Computed values

GeBiSbTe4 (R3m), -2% biaxial strain in the (0001) plane / DFT-PBEsol / calculated band gap 0.00 eV; vs lab value: unstrained GeBiSbTe4 (trigonal, R-3m): band gap = 0.2 eV
SrCaZrTiO6 (P-42c), -1% uniaxial strain along [001] / PET-OMAD-S (machine-learned potential) / V/N 12.3 Å³ per atom